The (111) facet of Ag4SbPS6 in Cm was studied in r²SCAN, where its surface formation energy equals 0.21 J/m². Within r2SCAN+rVV10, the (10-13) surface of Ge3Te2Se in P-3m1 (remark: perhaps lowered by a distortion) is found to have a surface formation energy of 0.35 J/m². The (10-12) facet of ordered Ta1.25Nb0.75O3 in P321 was studied in r²SCAN (remark: may be polar), where its surface formation energy equals 1.48 J/m². The (101) facet of CaCu4Si3 in P4/mmm was studied in r²SCAN, where its surface formation energy equals 1.13 J/m².